Compound & Functional & Density of states within about 0.4 eV of the Fermi level [states/eV per atom] \\
\hline
D024 HfPt₃ & DFT-PBEsol & 0.213 \\